DFT results

Q: What does DFT-PBEsol give for CaIn2Zn4 (space group I4/mmm)?
A: The computed band gap Eg is 0.00 eV.

Q: What does DFT-r2SCAN give for Li2RaGeSe4(100) (space group I-42m) (slab thickness = 10.5 Å)?
A: The computed band gap Eg is 2.07 eV.